DFT results

r2SCAN+rVV10 run on amorphous SiO2 with 4.1 OH/nm², band of the bend of OH bonded to Si (mixed with the motion of the slab's own bonds; the 3rd highest in wavenumber of 3 such; one mode per cell) at the reacting site before the step O-H* + SiMe3(OEt) → O-SiMe2(OEt)* + CH4, lateral cell size 1.5 nm² (remark: such values missed their lab check in r2SCAN+rVV10; one small patch, and a learned potential made the glass; less sure, as it couples to atoms that were held) finished: band position (harmonic approximation) = 832 cm⁻¹